Calculated properties

1. CoPt2 (space group I4/mmm): WC density of states within about 0.2 eV of the Fermi energy 0.905 states/eV per atom, average Fermi velocity 4.466 10⁵ m/s, spin polarisation of the electronic states near the Fermi level -46.17 %, largest local magnetic moment (spin contribution) 1.959 μ_B